First-principles data

The (0001) surface of KNb2AsS2 in P-6m2 was studied in r2SCAN+rVV10, where its E_vac − EF equals 2.2 eV.